Computed values

monoclinic V2ZnNiO7 (space group C2, #5)
functional: PBE+U
a-axis length: 7.687 Å
cell length b: 8.344 Å
cell length c: 10.29 Å
∠(a, c) of the conventional cell: 111.4 °